Sr5(PO4)3Cl (space group P63/m) by r2SCAN+rVV10 -> calculated density 4.19 g/cc, ΔE vs. competing phases -13 meV atom⁻¹, cohesive energy 5.88 eV per atom
MgGa2 (space group P-62m) by DFT (PBEsol) -> calculated density 4.95 g/cc, density of states at the Fermi energy 0.30 per eV per atom
LiSCN (space group Pnma) by r2SCAN meta-GGA -> calculated density 1.79 g/cc, ΔE vs. competing phases 122 meV atom⁻¹, cohesive energy 4.68 eV per atom
TlCuMnSe2 (space group I-4m2) by r2SCAN meta-GGA -> calculated density 6.98 g/cc, ΔE vs. competing phases -16 meV atom⁻¹, cohesive energy 3.45 eV per atom